DFT results

## InGa2 (P63/mmc)
r²SCAN results
Ga 4p electron count per atom (filled states): 1.9
DOS-weighted average of E − E$_F$ over occupied Ga 4p states: -4.13 eV

## NiTeSe (Cm)
r²SCAN+rVV10 results
Se 4p electron count per atom (filled states): 4.4
DOS-weighted average of E − E$_F$ over occupied Se 4p states: -3.56 eV